r²SCAN gives Ba3InGa3 (C2/m) a ΔHf of -0.5 eV/atom.

r²SCAN predicts that F2 In1 (C2/m) has a ΔHf of -2.5 eV/atom.